First-principles data

Formula; Space group; System; Theory; Density of states within about 0.2 eV of the Fermi level [states/eV per atom]
TaMoS4; Pmmn, orthorhombic; 2D sheet, 1L; DFT-PBE; 0.419
PdTeSe; P3m1, trigonal; (11-20) surface plane, t_film = 7.9 Å; r²SCAN+rVV10; 0.480